{"compound": "bare, distorted (100) surface of cubic TaN", "system": "surface Ta atom (bonded to H and 5 N; 0.7 Å below the adsorbate-free surface's top heavy atom; one of 2 alike) beside intact adsorbed B2H6, adsorbed at a surface density of 0.65 × 10¹⁴ per cm²", "method": "r²SCAN ΔSCF on r²SCAN+rVV10 geometries", "remark": "its lab check passed, but had no case like this; the thin slab distorts; the surface is metastable, as it has a lower form; the slab is probably too thin, so it may be 0.4 eV off; at best metastable, as a reacted form is lower", "binding energy offset of the tantalum 4f7/2 photoemission peak from the substrate's own peak [eV]": -0.17, "ΔBE_initial(Ta 4f7/2) vs. substrate peak [eV]": -0.27, "Ta 4f7/2 core-level shift from the substrate line (final-state part only) [eV]": 0.10}